Simulation summary

r²SCAN predicts that the (101) facet of scheelite-type yttrium orthovanadate (Y termination above O, from the bulk band edges) has a CBM depth below vacuum of 2.96 eV.
r2SCAN+U gives the (100) facet of spinel nickel germanate (a half-occupied layer of Ni<sub>2</sub>O<sub>4</sub> termination above Ge, from the bulk band edges) a CBM depth below vacuum of 4.69 eV.